Simulation summary

* Pb2P2S7 in C2, #5, [001] axis strained uniaxially by +1%: GGA-PBEsol lattice parameter along the a axis 11.73 Å, unit cell dimension b 6.102 Å, cell parameter along the c axis 7.677 Å, density 4.430 g/cm³, mean nearest-neighbour distance 2.185 Å, min. P–1NN distance 1.995 Å